| compound | space group | system | method | remark | result |
|---|---|---|---|---|---|
| BeCN$_{2}$ | I$\bar{4}$m2 | +1.5% biaxial strain parallel to (001) | r²SCAN | - | lattice strain perpendicular to the (001) planes -0.532 % |
| Sc2AuIn | P4/mmm | at 1 GPa | PET-OMat-S (machine-learned potential) | without LO-TO splitting | top zone-centre optical mode 221 cm^-1 |
| PdPtNi$_{2}$GeSi | P4mm | - | SG4 | - | C$_{33}$ 361.5 GPa; C$_{44}$ 65.05 GPa; ν$_{VRH}$ 0.356; polycrystalline P-wave velocity 5.206 km s⁻¹; transverse elastic wave velocity in the polycrystal 2.462 km s⁻¹; θ$_{D}$^el 351.8 K |
| SrH$_{2}$PbO$_{2}$Br$_{2}$ | Cm | - | GGA-PBEsol | - | incompressibility 30 GPa |